Computed values

[PET-MAD-S 1.6 (machine-learned potential)] NbW2 (space group I4/mmm), -1.6% biaxial strain in the (001) plane: lowest optical phonon frequency at Γ (imaginary shown as negative) = 142.7 cm-1
[DFT (PBE)] lithium orthotitanate (space group Cmcm, #63), uniaxial [001] strain of -1% (remark: doubtful: the k-points may have missed a band edge, or a crossing of bands): CBM effective mass = 4.72 m_0